| compound | symmetry | case | functional | remark | result |
|---|---|---|---|---|---|
| hafnium niobium carbide Hf2NbC3 | #164 | - | hybrid DFT (HSE06) | - | computed energy band gap 0.00 eV |
| RuCo2CuAl4 intermetallic | #166 | neutral Cu vacancy, 32-atom host supercell, chemical potentials taken from the elemental phases | hybrid DFT (HSE06) | doubtful: it includes the strain energy of another functional's geometry | formation energy E_f 0.16 eV |
| Mg5In6Al | Immm | - | hybrid DFT (HSE06) | - | computed energy band gap 0.00 eV |
| InAu2Bi | Cm | - | BLYP | - | DOS within ~0.4 eV of E_F 0.366 states/eV per atom |
| Ti3TaRu2 intermetallic | #123 | - | hybrid DFT (HSE06) | - | DOS within ~0.4 eV of E_F 0.502 states/eV per atom |
| barium copper germanide BaCu2Ge | #12 | - | DFT (r2SCAN) | - | bulk modulus B_0 59 GPa |
| cubic lanthanum oxide | #206 | substitutional Eu impurity at the La site (site 1 of 2), 1/16 substitution | SevenNet-0 (machine-learned potential) | - | energy of substitution 1.80 eV |
| NaCl-type scandium monosulfide | - | substitutional C impurity at the S site, 1/16 substitution | DFT-PBEsol | - | DOS within ~0.4 eV of E_F 0.506 states/eV per atom |